DFT results

r2SCAN+U predicts that ZnMnIn2O6 in No. 146 has a m* of holes parallel to the (001) plane of 4.8 m0 and an effective hole mass along the crystallographic c axis of 4.8 m0. DFT (r2SCAN) gives Nb9Ni4Ge in No. 140 a 11 component of the elastic stiffness tensor in Voigt notation of 317 GPa, a 12 component of the elastic stiffness tensor in Voigt notation of 159 GPa, a 13 component of the elastic stiffness tensor in Voigt notation of 119 GPa, a 33 component of the elastic stiffness tensor in Voigt notation of 349 GPa, a 44 component of the elastic stiffness tensor in Voigt notation of 90.9 GPa and a 66 component of the elastic stiffness tensor in Voigt notation of 116 GPa. hybrid DFT (HSE06) gives ScNbCo2Sb2 in No. 31 a computed energy gap of 1.2 eV. r2SCAN + spin-orbit coupling gives ytterbium(II) borohydride in No. 70 a valence-band spin splitting of 0.00 meV, a linear-in-k valence-band spin-splitting parameter of 0.00 eV Å, a spin splitting of the conduction band of 0.00 meV and a linear spin-splitting coefficient of the conduction band of 0.00 eV Å.